DFT results

GGA-PBE run on Nb3ZrCN3 in Pm, +2.4% biaxial strain parallel to (001), zero out-of-plane strain finished: density of states within about 0.2 eV of the Fermi level = 0.424 states/eV per atom
PBE+U run on Cs6NiO4 in P6_3mc finished: energy of formation = -1.14 eV per atom
r²SCAN run on SnGeS3Se in Ima2, (001)-plane biaxial strain: +1.5% finished: lattice constant a = 7.654 Å, lattice constant b = 10.36 Å, lattice constant c = 7.006 Å, density = 4.381 g/cm³, mean distance to the nearest neighbour = 2.485 Å, shortest distance from Se to its first shell of neighbours = 2.585 Å
GGA-PBE run on HfSeO, two-dimensional crystal, +2% in-plane biaxial strain (remark: without LO-TO splitting) finished: top optical phonon = 429 cm⁻¹